Relaxed structures from a DFT study of an extra Cl atom in amorphous Ti35Al15N50

They can include metastable forms, forms that only their symmetry keeps from distorting, and reference structures, such as a clean host or a free molecule. Many lattices were held, and may come from another functional. Learned potentials proposed many of the starting structures, and made any amorphous part.

A cell of the glass after its guest was taken out (18 Al, 60 N and 42 Ti atoms), relaxed in r2SCAN:
120
Lattice="10.9604 0.0214 -0.0928 0.0251 11.1713 -0.1283 -0.0965 -0.1298 11.0848" pbc="T T T"
Al 8.999 9.399 0.083
Ti 2.045 6.613 0.209
Ti 4.201 11.064 0.221
N 3.286 3.495 0.262
Ti 7.506 6.928 0.282
Ti 6.98 0.508 0.506
Al 10.363 4.889 0.499
N 10.838 1.252 0.586
Ti 1.952 1.827 0.645
N 5.707 9.835 0.598
N 6.045 4.155 0.674
N 10.808 9.281 0.726
Ti 4.601 7.966 0.97
N 9.192 6.227 1.145
N 2.46 0.051 1.273
N 3.762 6.031 1.355
N 8.485 10.662 1.427
N 5.199 1.276 1.467
N 7.906 2.108 1.456
Ti 1.856 9.276 1.45
Al 9.742 2.429 1.606
Ti 10.531 11.029 1.72
N 1.121 7.239 1.801
Ti 7.067 9.21 1.794
N 6.33 7.4 2.1
Ti 10.134 7.685 2.105
N 10.4 4.026 2.217
Ti 3.14 4.105 2.162
Ti 6.256 2.91 2.274
N 1.89 2.514 2.536
Ti 5.674 5.596 2.577
N 3.57 8.719 2.569
Al 9.062 5.209 2.779
Ti 2.743 6.855 2.811
Al 2.248 0.749 3.074
Ti 8.021 0.758 3.142
N 7.352 4.537 3.095
Al 5.253 0.458 3.198
N 9.861 1.264 3.24
N 1.037 10.412 3.209
N 4.592 3.833 3.325
N 6.291 10.083 3.423
Al 0.811 3.695 3.522
N 2.018 5.171 3.748
N 9.279 8.846 3.659
N 10.127 6.375 3.825
Ti 5.134 8.357 3.864
N 6.439 1.786 4.026
N 3.73 0.783 4.194
Ti 2.405 9.215 4.171
N 4.805 6.415 4.313
Al 10.703 9.826 4.434
Al 7.727 9.466 4.504
Ti 4.73 2.76 4.929
Ti 7.359 3.692 4.872
Ti 0.893 6.597 4.873
Al 10.169 1.63 5.033
Al 3.443 5.314 4.978
N 0.426 3.051 5.244
N 8.23 11.066 5.164
Ti 9.018 7.177 5.323
N 8.114 5.443 5.536
N 6.863 8.133 5.478
N 1.016 8.686 5.466
N 3.926 9.252 5.479
Ti 6.331 6.244 5.726
N 8.734 2.555 5.809
Al 3.799 0.005 5.864
N 10.75 0.039 5.878
Ti 6.814 1.099 5.882
Ti 9.761 4.424 6.085
N 3.489 3.83 6.211
N 2.566 6.459 6.257
N 10.698 6.158 6.438
Ti 1.79 2.749 6.548
N 6.221 2.957 6.495
N 5.421 0.048 6.716
Al 2.977 8.174 6.689
N 9.386 8.767 6.723
Al 1.28 10.518 6.69
Ti 5.709 9.224 6.832
Ti 9.17 10.801 6.803
N 2.427 0.789 6.948
Ti 0.114 7.91 7.212
Al 2.633 5.123 7.435
N 6.019 5.679 7.55
Ti 8.153 2.613 7.746
Ti 5.109 3.763 7.817
N 1.193 4.056 7.873
N 9.097 4.369 7.941
N 4.355 8.2 8.027
N 1.642 9.205 7.992
N 7.006 9.757 8.239
N 9.431 1.236 8.381
Ti 10.663 5.436 8.46
Ti 8.69 8.377 8.578
Ti 5.62 0.461 8.706
Al 7.586 5.336 8.666
Al 4.874 6.575 8.665
N 4.297 2.215 8.813
Ti 2.906 0.992 8.917
N 3.604 5.202 9.002
N 10.602 7.327 9.041
Al 3.108 9.043 9.153
Ti 8.121 -0.03 9.299
N 4.053 10.594 9.356
N 9.62 9.847 9.459
N 6.805 1.633 9.848
N 1.404 1.984 9.759
Ti 2.084 3.909 9.774
Ti 10.435 1.932 9.885
Ti 0.339 8.845 9.925
Ti 5.974 8.992 9.867
N 5.511 6.979 10.368
N 0.752 5.067 10.527
N 9.442 3.351 10.697
N 2.396 8.333 10.7
Ti 4.819 2.313 10.825
Ti 7.501 3.136 10.847
Ti 4.574 5.119 10.9

A cell of the glass after its guest was taken out (18 Al, 60 N and 42 Ti atoms), relaxed in r2SCAN:
120
Lattice="10.9604 0.0214 -0.0928 0.0251 11.1713 -0.1283 -0.0965 -0.1298 11.0848" pbc="T T T"
Al 8.916 9.273 0.098
N 3.358 3.551 0.248
Ti 4.299 11.015 0.231
Al 10.375 4.746 0.437
Ti 7.552 6.832 0.36
N 10.794 9.246 0.492
Ti 7.038 0.369 0.648
N 6.115 4.035 0.647
N 0.093 1.155 0.733
Ti 2.141 1.842 0.664
N 5.722 9.751 0.751
N 9.231 6.1 1.118
Ti 4.786 7.832 1.115
N 2.622 0.025 1.322
Ti 1.894 9.3 1.313
N 5.269 1.221 1.51
N 7.998 2.047 1.508
N 4.014 5.927 1.543
Al 9.85 2.323 1.602
N 8.57 10.542 1.591
N 0.98 7.315 1.742
Ti 10.549 10.925 1.696
Ti 7.154 9.134 1.96
N 10.492 3.937 2.162
Ti 3.272 4.068 2.189
N 6.42 7.317 2.207
Ti 10.031 7.584 2.231
Ti 6.332 2.813 2.267
N 2.004 2.486 2.544
N 3.505 8.578 2.543
Ti 2.555 6.781 2.558
Al 9.133 5.072 2.739
Ti 5.778 5.548 2.757
Al 2.28 0.703 3.084
N 7.427 4.452 3.062
Ti 8.103 0.675 3.238
N 9.96 1.206 3.212
N 1.034 10.345 3.153
Al 5.269 0.41 3.266
N 4.705 3.783 3.394
Al 0.898 3.661 3.482
N 6.201 9.988 3.537
N 2.092 5.143 3.671
N 9.184 8.758 3.719
N 10.111 6.248 3.818
Ti 5.056 8.327 3.953
N 6.476 1.724 4.061
Ti 2.337 9.075 4.088
N 3.73 0.8 4.264
Al 10.687 9.81 4.436
N 4.963 6.321 4.454
Al 7.662 9.434 4.612
Ti 7.394 3.634 4.831
Ti 0.913 6.532 4.871
Al 10.253 1.641 4.989
Ti 4.729 2.7 4.962
Al 3.465 5.344 4.964
N 8.264 11.074 5.059
N 0.503 3.079 5.217
N 0.879 8.456 5.248
Ti 9.025 7.158 5.289
N 3.77 9.263 5.447
N 8.063 5.455 5.53
N 6.78 8.174 5.642
N 8.84 2.657 5.694
N 10.783 0.036 5.833
Al 3.676 -0.014 5.928
Ti 6.371 6.299 5.869
Ti 6.811 0.979 5.982
Ti 9.763 4.499 6.047
N 3.525 3.858 6.213
N 2.554 6.452 6.224
N 6.229 3.019 6.396
N 10.688 6.247 6.425
Ti 1.812 2.846 6.568
N 5.339 -0.019 6.736
Al 2.858 8.203 6.666
N 9.282 8.757 6.658
Ti 9.155 10.747 6.782
N 2.392 0.94 7.049
Ti 5.609 9.212 6.958
Ti 0.083 8.026 7.141
Al 0.94 11.008 7.252
Ti 7.955 2.845 7.523
Al 2.685 5.165 7.458
N 7.801 0.89 7.702
N 6.042 5.725 7.678
N 1.605 9.312 7.799
Ti 5.158 3.799 7.871
N 1.207 4.145 7.896
N 9.105 4.418 7.934
N 4.207 8.156 8.012
Ti 10.632 5.576 8.427
N 6.927 9.623 8.371
Ti 8.623 8.305 8.514
N 10.461 0.096 8.681
Ti 5.835 0.385 8.771
N 4.584 2.193 8.844
Al 7.617 5.363 8.758
Al 4.833 6.613 8.759
Ti 3.081 1.117 8.956
N 3.652 5.154 9.04
N 10.516 7.619 9.008
Al 3.007 9.13 9.075
Ti 8.36 11.005 9.234
N 4.007 10.649 9.353
Ti 0.122 9.541 9.645
N 1.524 2.114 9.801
Ti 2.015 4.075 9.827
Ti 10.668 1.677 9.954
N 6.862 1.418 10.101
Ti 6.323 8.878 10.138
N 0.618 5.251 10.447
N 5.503 6.95 10.465
N 2.047 8.5 10.49
N 9.566 3.124 10.653
Ti 0.579 7.244 10.822
Ti 4.926 2.289 10.873
Ti 7.647 2.97 10.885
Ti 4.607 5.032 10.981

A cell of the glass with one added Cl atom (18 Al, 1 Cl, 60 N and 42 Ti atoms), relaxed in r2SCAN:
121
Lattice="10.9604 0.0214 -0.0928 0.0251 11.1713 -0.1283 -0.0965 -0.1298 11.0848" pbc="T T T"
Al 9.141 9.314 0.14
Ti 4.222 11.022 0.248
N 3.226 3.546 0.273
Ti 7.627 6.984 0.254
N 5.978 4.035 0.605
N 5.753 9.778 0.638
Ti 6.951 0.386 0.702
N 10.91 1.18 0.693
Ti 1.955 1.855 0.67
Al 10.778 5.183 0.837
N 0.012 9.11 0.828
Ti 4.733 7.89 1.04
N 9.139 6.131 1.194
N 2.568 0.08 1.37
Ti 1.974 9.447 1.392
N 8.573 10.589 1.449
N 5.175 1.225 1.546
N 7.974 2.075 1.507
N 3.96 5.958 1.52
N 0.824 6.671 1.61
Al 9.827 2.318 1.751
Ti 10.554 10.932 1.792
Ti 7.146 9.168 1.854
N 6.4 7.366 2.146
N 10.448 3.967 2.248
Ti 3.201 4.081 2.18
Ti 10.08 7.611 2.201
Ti 6.27 2.84 2.309
Ti 2.463 6.762 2.513
N 3.514 8.589 2.51
N 1.945 2.505 2.593
Ti 5.726 5.613 2.686
Al 9.048 5.118 2.786
Al 2.271 0.751 3.136
N 7.351 4.463 3.074
Ti 8.038 0.731 3.187
N 1.109 10.408 3.249
Al 5.267 0.41 3.267
N 9.913 1.193 3.311
N 4.661 3.821 3.359
N 6.304 10.044 3.472
Al 0.864 3.664 3.565
N 2.062 5.158 3.674
N 9.279 8.864 3.732
N 10.105 6.289 3.857
Ti 5.119 8.33 3.88
N 6.446 1.752 4.067
Ti 2.369 9.059 4.099
N 3.741 0.803 4.264
N 4.968 6.344 4.388
Al 10.768 9.822 4.474
Al 7.745 9.521 4.589
Ti 4.618 2.675 4.864
Ti 7.371 3.718 4.886
Al 3.48 5.341 4.906
Ti 0.93 6.563 4.855
Al 10.145 1.604 5.1
N 0.395 3.062 5.271
Ti 9.045 7.224 5.324
N 0.946 8.473 5.284
N 8.231 11.117 5.305
N 3.89 9.259 5.429
N 8.121 5.49 5.517
N 6.891 8.177 5.538
N 8.7 2.618 5.827
Ti 6.396 6.312 5.786
Al 3.747 -0.015 5.925
N 10.811 0.009 5.905
Ti 6.845 1.208 5.96
N 3.357 3.78 6.038
Ti 9.824 4.525 5.979
N 6.005 3.183 6.211
N 2.674 6.444 6.228
N 10.756 6.247 6.417
Ti 1.774 2.79 6.577
N 5.41 0.095 6.709
Al 3.062 8.161 6.683
N 9.355 8.75 6.757
Ti 5.761 9.272 6.855
Ti 9.264 10.735 6.912
N 2.447 0.877 7
Ti 0.168 8.017 7.152
Al 1.096 10.845 7.243
Al 2.804 5.082 7.391
N 6.088 5.766 7.563
Ti 8.39 2.75 7.831
N 9.278 4.513 7.841
N 1.835 9.153 7.79
N 1.277 4.157 7.856
Ti 5.417 3.698 7.987
N 4.465 8.196 8.048
N 7.041 9.835 8.261
N 9.338 1.187 8.386
Ti 10.78 5.573 8.418
Al 7.723 5.464 8.514
Ti 5.547 0.49 8.692
Al 4.932 6.554 8.713
Ti 8.785 8.452 8.697
N 4.343 2.209 8.867
Ti 2.857 0.985 8.997
N 7.037 3.744 8.991
N 3.779 5.071 8.973
N 10.759 7.552 9.003
Al 3.18 9.051 9.111
Ti 8.007 0.029 9.403
N 4.139 10.578 9.376
Ti 0.528 9.403 9.552
N 9.625 10.088 9.596
Ti 10.764 0.891 9.725
N 1.382 2.038 9.776
Ti 2.014 3.934 9.756
Ti 5.996 8.975 9.862
N 6.594 1.385 10.132
Cl 9.64 3.347 10.436
N 0.736 5.214 10.387
N 5.545 6.915 10.431
N 2.284 8.444 10.595
Ti 0.77 7.212 10.81
Ti 4.757 2.251 10.898
Ti 7.369 2.961 10.871
Ti 4.511 5.054 10.973

A cell of the glass with one added Cl atom (18 Al, 1 Cl, 60 N and 42 Ti atoms), relaxed in r2SCAN:
121
Lattice="10.9604 0.0214 -0.0928 0.0251 11.1713 -0.1283 -0.0965 -0.1298 11.0848" pbc="T T T"
Ti 7.32 3.402 -0.061
Al 9.126 9.355 0.074
N 3.198 3.509 0.194
Ti 4.275 11.024 0.223
Ti 7.571 6.792 0.259
Ti 7.01 0.511 0.561
Ti 1.943 1.825 0.649
N 5.787 9.783 0.603
N 10.913 1.183 0.675
N 10.939 9.119 0.681
Al 10.77 5.168 0.847
N 5.641 3.948 1.026
Ti 4.766 7.845 1.05
N 9.146 6.125 1.239
N 2.584 0.056 1.316
Ti 1.974 9.426 1.328
N 8.543 10.637 1.375
N 7.919 2.115 1.538
N 4.011 5.938 1.475
N 5.226 1.181 1.565
N 0.833 6.677 1.584
Al 9.801 2.333 1.707
Ti 10.575 10.92 1.743
Ti 7.146 9.194 1.83
Ti 3.451 4.032 2.059
N 6.461 7.372 2.111
Ti 10.071 7.618 2.184
N 10.485 3.95 2.264
Ti 6.233 2.791 2.428
N 2.042 2.498 2.521
Ti 2.48 6.689 2.46
N 3.501 8.524 2.475
Ti 5.797 5.559 2.649
Al 9.085 5.092 2.841
Al 2.327 0.739 3.098
N 7.403 4.404 3.141
Ti 8.078 0.663 3.177
N 1.133 10.395 3.195
Al 5.281 0.37 3.285
N 9.912 1.168 3.274
Al 0.968 3.644 3.507
N 6.354 10.03 3.454
N 4.672 3.814 3.621
N 9.306 8.898 3.638
N 2.143 5.132 3.658
N 10.103 6.314 3.858
Ti 5.149 8.27 3.878
Ti 2.368 9.024 4.044
N 6.481 1.679 4.129
N 3.765 0.777 4.26
N 5.04 6.337 4.412
Al 10.784 9.815 4.433
Al 7.79 9.454 4.569
Ti 0.946 6.514 4.847
Al 3.584 5.231 4.877
Al 10.245 1.615 5.045
Ti 4.708 2.619 5.045
Ti 7.388 3.632 4.962
N 0.505 3.046 5.23
N 0.941 8.44 5.238
N 8.305 11.043 5.268
Ti 9.05 7.142 5.372
N 3.881 9.239 5.356
N 6.907 8.142 5.52
N 8.117 5.415 5.568
N 10.883 0.018 5.842
N 8.806 2.561 5.819
Ti 6.41 6.29 5.838
Al 3.735 -0.055 5.903
Ti 6.895 1.015 5.965
Ti 9.796 4.446 6.129
N 2.671 6.415 6.139
N 3.511 3.793 6.27
N 10.716 6.223 6.432
N 6.235 2.948 6.516
Ti 1.806 2.771 6.6
Al 3.041 8.142 6.599
N 5.389 0.055 6.715
N 9.363 8.753 6.716
Ti 5.765 9.25 6.826
Ti 9.379 10.769 6.907
N 2.48 0.859 7.005
Ti 0.175 8.001 7.129
Al 1.128 10.823 7.202
Al 2.648 5.167 7.411
N 6.028 5.59 7.606
Ti 8.197 2.645 7.738
N 1.837 9.122 7.73
Ti 4.972 3.705 7.804
N 1.17 4.157 7.847
N 4.446 8.186 7.931
N 9.049 4.444 7.972
N 7.003 9.8 8.238
N 9.395 1.256 8.313
Ti 10.626 5.586 8.45
Al 7.661 5.622 8.581
Al 4.868 6.562 8.635
Ti 8.749 8.453 8.6
Ti 5.545 0.553 8.717
N 4.288 2.226 8.867
Ti 2.842 0.95 9.014
N 3.649 5.163 8.987
N 10.694 7.572 8.987
Al 3.166 9.025 9.054
Ti 7.99 0.074 9.27
N 4.155 10.528 9.361
Ti 0.499 9.418 9.488
N 9.592 10.13 9.508
Ti 10.74 0.907 9.681
N 1.367 2.037 9.741
Ti 1.963 3.96 9.753
Ti 5.923 9.011 9.816
N 6.729 1.729 9.936
N 7.002 5.069 10.277
N 5.359 7.149 10.343
N 0.643 5.207 10.373
Cl 9.535 3.293 10.514
N 2.211 8.455 10.516
Ti 0.733 7.212 10.777
Ti 4.746 2.246 10.906
Ti 4.801 5.124 10.86

A cell of the glass after its guest was taken out (18 Al, 60 N and 42 Ti atoms), relaxed in r2SCAN:
120
Lattice="10.9604 0.0214 -0.0928 0.0251 11.1713 -0.1283 -0.0965 -0.1298 11.0848" pbc="T T T"
Al 9.109 9.382 0.036
Ti 7.638 6.828 0.163
Ti 4.363 11.072 0.204
N 3.187 3.533 0.27
Ti 7.139 0.693 0.46
N 10.94 9.157 0.64
N 5.772 9.735 0.572
N 10.872 1.292 0.676
Ti 1.958 1.867 0.669
N 5.873 4.045 0.667
Al 10.753 5.277 0.969
N 8.084 2.429 1.118
Ti 4.737 7.835 1.064
N 2.679 0.115 1.307
N 9.157 6.252 1.322
Ti 2.003 9.506 1.329
N 8.502 10.734 1.262
N 5.37 1.247 1.464
N 3.938 5.937 1.567
N 0.834 6.74 1.645
Ti 10.562 10.931 1.73
Al 9.797 2.379 1.79
Ti 7.132 9.201 1.785
N 6.401 7.362 2.134
Ti 3.212 4.061 2.209
Ti 10.046 7.76 2.157
Ti 6.399 2.846 2.265
N 10.413 4.04 2.322
N 3.503 8.576 2.491
N 1.921 2.481 2.59
Ti 2.46 6.758 2.554
Ti 5.719 5.551 2.728
Al 9.016 5.24 2.897
Al 2.369 0.75 3.102
Al 5.373 0.423 3.217
N 7.382 4.449 3.163
N 1.167 10.444 3.176
N 9.843 1.23 3.29
N 4.697 3.717 3.302
Ti 8.167 0.318 3.368
N 9.314 9.35 3.381
N 6.383 10.008 3.448
Al 0.875 3.642 3.577
N 2.04 5.137 3.719
N 9.878 6.582 3.926
Ti 5.147 8.274 3.885
N 6.602 1.682 4.022
Ti 2.369 9.053 4.076
N 3.848 0.776 4.214
N 4.919 6.295 4.429
Al 10.806 9.905 4.408
Al 7.85 9.316 4.594
Ti 0.76 6.578 4.822
Ti 4.78 2.69 4.919
Ti 7.396 3.55 4.937
Al 3.397 5.375 4.998
Al 10.221 1.609 5.065
N 0.884 8.486 5.217
N 0.448 3.044 5.285
N 8.296 10.955 5.272
N 3.889 9.213 5.392
N 6.93 8.004 5.49
N 8.097 5.231 5.701
Ti 8.946 6.965 5.687
Ti 6.326 6.145 5.847
Al 3.789 -0.053 5.872
N 10.886 0.048 5.854
Ti 6.879 0.981 5.925
N 8.776 2.45 5.903
N 3.496 3.845 6.208
Ti 9.839 4.283 6.24
N 2.529 6.473 6.255
N 6.212 2.844 6.541
N 10.691 6.141 6.473
Ti 1.819 2.751 6.598
N 5.428 -0.032 6.706
Al 3.082 8.146 6.672
N 9.388 8.736 6.699
Ti 5.795 9.15 6.833
Ti 9.376 10.757 6.922
N 2.505 0.846 6.978
Ti 0.222 7.957 7.136
Al 1.144 10.808 7.183
Al 2.558 5.166 7.473
Ti 4.949 3.662 7.729
N 5.994 5.476 7.666
Ti 8.165 2.547 7.809
N 1.859 9.122 7.758
N 1.126 4.068 7.864
N 4.472 8.117 8.019
N 9.111 4.26 8.068
N 6.996 9.726 8.252
N 9.45 1.28 8.418
Al 7.763 5.611 8.387
Ti 10.576 5.545 8.504
Ti 8.734 8.42 8.563
Ti 5.566 0.517 8.66
Al 4.866 6.461 8.727
N 4.277 2.205 8.85
Ti 2.858 0.921 9.004
N 3.537 5.147 9.034
N 10.699 7.531 9.003
Al 3.178 9.005 9.102
Ti 8.018 0.037 9.218
N 4.148 10.533 9.352
Ti 0.506 9.382 9.473
N 9.599 10.088 9.465
Ti 10.777 0.854 9.733
N 6.805 1.818 9.703
N 1.375 1.993 9.761
Ti 1.868 3.918 9.789
Ti 5.907 8.931 9.801
N 7.774 5.182 10.193
N 5.425 6.957 10.426
N 0.476 5.09 10.45
N 2.216 8.416 10.547
Ti 7.371 3.416 10.747
Ti 4.783 2.318 10.818
Ti 0.7 7.227 10.824
Ti 4.402 5.056 10.983

A cell of the glass after its guest was taken out (18 Al, 60 N and 42 Ti atoms), relaxed in r2SCAN:
120
Lattice="10.9604 0.0214 -0.0928 0.0251 11.1713 -0.1283 -0.0965 -0.1298 11.0848" pbc="T T T"
Ti 4.532 5.16 -0.094
Al 9.053 9.379 0.027
Ti 7.655 6.869 0.242
Ti 4.226 11.018 0.236
N 3.179 3.542 0.25
Al 10.015 5 0.381
Ti 7.007 0.471 0.539
N 10.815 1.284 0.56
Ti 1.918 1.864 0.642
N 5.892 3.99 0.633
N 10.885 9.226 0.557
N 5.776 9.778 0.628
Ti 4.796 7.849 1.083
N 2.509 0.068 1.272
Ti 1.919 9.3 1.348
N 7.963 2.135 1.377
N 9.201 6.361 1.386
N 8.55 10.627 1.402
N 5.205 1.232 1.501
N 3.994 5.937 1.563
Ti 10.593 10.949 1.649
Al 9.782 2.308 1.734
N 1.065 7.295 1.78
Ti 7.149 9.206 1.861
N 10.339 4.009 2.026
Ti 3.21 4.062 2.196
N 6.442 7.36 2.156
Ti 6.249 2.82 2.316
Ti 10.14 7.701 2.296
N 1.877 2.492 2.543
N 3.58 8.627 2.542
Ti 2.623 6.814 2.619
Al 9.074 5.157 2.833
Ti 5.761 5.576 2.762
Al 2.272 0.727 3.067
N 7.382 4.441 3.086
Al 5.278 0.387 3.227
Ti 8.057 0.664 3.206
N 9.917 1.199 3.239
N 1.075 10.373 3.165
Al 0.793 3.73 3.423
N 4.635 3.788 3.413
N 6.341 10.038 3.494
N 2.077 5.142 3.666
N 9.285 8.85 3.709
N 10.137 6.231 3.928
Ti 5.176 8.297 3.932
N 6.477 1.713 4.058
Ti 2.439 9.127 4.115
N 3.742 0.729 4.209
Al 10.773 9.833 4.434
N 5.012 6.303 4.483
Al 7.777 9.457 4.616
Ti 7.389 3.64 4.9
Al 3.507 5.266 4.935
Ti 0.945 6.541 4.884
Al 10.249 1.615 5.006
Ti 4.754 2.659 4.959
N 0.458 3.1 5.18
N 0.947 8.463 5.22
N 8.332 11.072 5.213
Ti 9.019 7.151 5.399
N 3.914 9.226 5.463
N 8.082 5.419 5.583
N 6.907 8.124 5.574
N 10.893 0.04 5.84
N 8.814 2.566 5.754
Al 3.754 -0.032 5.898
Ti 6.848 1.004 5.899
Ti 9.848 4.474 6.031
Ti 6.394 6.252 5.963
N 3.522 3.805 6.235
N 2.635 6.408 6.203
N 10.723 6.244 6.443
Ti 1.784 2.786 6.544
N 6.257 2.92 6.495
N 5.402 0.025 6.718
Al 3.072 8.107 6.675
N 9.374 8.779 6.711
Ti 5.736 9.194 6.859
Ti 9.364 10.803 6.895
N 2.477 0.875 6.983
Ti 0.185 8.022 7.139
Al 1.139 10.813 7.197
Al 2.643 5.139 7.456
Ti 8.236 2.654 7.627
Ti 4.995 3.66 7.756
N 1.158 4.125 7.84
N 6.13 5.452 7.795
N 1.856 9.112 7.761
N 9.153 4.361 7.901
N 4.475 8.078 8.039
N 6.979 9.757 8.273
N 9.401 1.327 8.363
Ti 10.628 5.589 8.418
Ti 8.734 8.436 8.583
Ti 5.529 0.476 8.699
Al 7.849 5.521 8.657
Al 4.931 6.452 8.769
N 4.302 2.205 8.851
Ti 2.843 0.959 8.989
N 3.584 5.144 9.041
N 10.705 7.558 8.991
Al 3.173 8.973 9.107
Ti 7.985 0.071 9.242
N 9.588 10.119 9.42
N 4.098 10.529 9.365
Ti 0.494 9.38 9.523
Ti 10.76 0.889 9.645
N 1.359 2.04 9.73
Ti 1.861 3.958 9.787
N 6.71 1.661 9.878
Ti 5.995 8.934 9.876
N 8.243 4.869 10.453
N 0.453 5.14 10.453
N 5.526 6.882 10.472
N 2.181 8.404 10.541
Ti 4.769 2.265 10.846
Ti 7.41 3.168 10.926
Ti 0.646 7.172 10.878

A cell of the glass with one added Cl atom (18 Al, 1 Cl, 60 N and 42 Ti atoms), relaxed in r2SCAN:
121
Lattice="10.9604 0.0214 -0.0928 0.0251 11.1713 -0.1283 -0.0965 -0.1298 11.0848" pbc="T T T"
Al 9.015 9.362 0.065
N 3.302 3.575 0.257
Ti 4.201 11.085 0.262
Al 10.355 4.807 0.507
Ti 7.472 6.985 0.489
Ti 6.948 0.46 0.572
N 10.88 1.19 0.575
N 6.122 4.15 0.63
N 10.856 9.223 0.553
Ti 1.976 1.853 0.665
N 5.692 9.841 0.665
Ti 4.676 7.921 1.042
N 9.182 6.162 1.185
N 2.488 0.055 1.296
Ti 1.888 9.311 1.387
N 8.527 10.637 1.403
N 5.182 1.306 1.513
N 7.939 2.074 1.505
N 3.944 5.984 1.483
Al 9.795 2.34 1.633
Ti 10.551 10.945 1.701
N 1.003 7.309 1.863
Ti 7.104 9.251 1.857
N 10.429 3.959 2.207
Ti 3.212 4.101 2.174
N 6.353 7.44 2.207
Ti 10.039 7.639 2.233
Ti 6.243 2.889 2.302
N 1.938 2.493 2.539
Ti 2.623 6.817 2.644
N 3.516 8.665 2.551
Ti 5.714 5.614 2.661
Al 9.081 5.115 2.783
Al 2.267 0.725 3.09
Al 5.266 0.462 3.24
Ti 8.06 0.731 3.164
N 9.935 1.192 3.224
N 7.372 4.538 3.16
N 1.059 10.377 3.196
N 4.631 3.83 3.391
Al 0.858 3.659 3.502
N 6.316 10.107 3.491
N 2.046 5.141 3.676
N 9.255 8.85 3.672
Ti 5.133 8.368 3.831
N 10.04 6.258 3.906
N 6.475 1.764 4.059
Ti 2.388 9.122 4.145
N 3.732 0.783 4.233
N 4.816 6.406 4.316
Al 10.736 9.816 4.439
Al 7.749 9.478 4.581
Ti 7.395 3.632 4.878
Al 3.457 5.279 4.927
Ti 0.908 6.536 4.865
Al 10.256 1.571 5.009
Ti 4.782 2.727 4.963
N 0.481 3.045 5.24
N 0.89 8.441 5.23
N 8.327 11.035 5.274
Ti 8.988 7.144 5.368
N 6.851 8.139 5.5
N 3.866 9.267 5.471
N 8.805 2.509 5.721
Ti 6.245 6.303 5.66
N 8.023 5.403 5.802
Al 3.743 0.006 5.91
N 10.888 0.004 5.868
Ti 6.872 1.032 5.9
Ti 9.877 4.41 5.983
N 3.519 3.817 6.223
N 2.614 6.434 6.203
N 6.302 2.946 6.525
N 10.723 6.186 6.45
Ti 1.825 2.796 6.597
N 5.401 0.054 6.719
Al 3.039 8.136 6.694
N 9.318 8.697 6.725
Ti 5.694 9.226 6.838
Ti 9.369 10.768 6.933
N 2.466 0.894 7.031
Ti 0.151 7.973 7.161
Al 1.137 10.812 7.229
Al 2.713 5.163 7.449
N 5.841 5.698 7.431
Ti 8.281 2.53 7.648
Al 7.537 4.979 7.649
Ti 5.058 3.688 7.809
N 9.308 4.214 7.826
N 1.801 9.113 7.767
N 1.248 4.156 7.897
N 4.41 8.188 8.063
N 6.934 9.739 8.287
N 9.417 1.182 8.385
Ti 10.703 5.468 8.429
Ti 8.634 8.45 8.559
Ti 5.537 0.488 8.704
Al 4.903 6.558 8.726
N 4.333 2.221 8.856
Ti 2.853 1.021 9.024
N 10.775 7.535 9.006
N 3.641 5.191 9.053
Al 3.102 9.052 9.115
Ti 7.98 0.008 9.291
Cl 8.263 6.181 9.404
N 9.473 9.934 9.41
N 4.089 10.574 9.394
Ti 0.405 9.403 9.57
N 1.399 2.164 9.814
Ti 2.025 4.052 9.832
N 6.746 1.59 9.947
Ti 10.486 1.845 9.887
Ti 5.84 9.047 9.878
N 5.556 6.982 10.423
N 0.66 5.213 10.521
N 2.207 8.436 10.59
N 9.462 3.287 10.662
Ti 4.847 2.342 10.843
Ti 7.566 3.003 10.933
Ti 0.696 7.194 10.888
Ti 4.572 5.091 10.962
